First-principles data

According to PBE0-D3(BJ) on r²SCAN+rVV10 geometries, amorphous WO3 (over 3 cells of 108 atoms) (remark: a learned potential made the glass; its cells are open ones, with large voids) has a theoretical median gap at Γ with tail states of 4.42 eV.